Calculated properties

formula; case; method; remark; harmonic frequency [cm-1]
hydroxylated α-cristobalite SiO2(101) (single silanols, 4.9 OH/nm²); gain peak (mostly the Si-O stretch of O bonded to Hf and Si) in the infrared difference spectrum (after less before, reacting groups only, field normal to the surface, 20 cm-1 line width) of the step Hf-O-H* + Hf(NMe2)4 → Hf-O-Hf(NMe2)3* + HNMe2 (earlier: HfCl4 binds at O-H and loses Cl as HCl, then H2O replaces the grafted group's Cl with OH, releasing HCl (three times)), 1.6 nm² cell; r2SCAN+rVV10; "such values missed their lab check in r2SCAN+rVV10; the product may have lower forms"; 1037